Q: What does LDA give for NbRhCo4 (space group F-43m, No. 216)?
A: The net magnetic moment μ is 0.61 μB per atom.

Task: estimate the HSE06 result for GdSnAl3 (space group I4mm, No. 107) (in the GdGaAl3 lattice).
Answer: net magnetic moment μ 1.44 μB per atom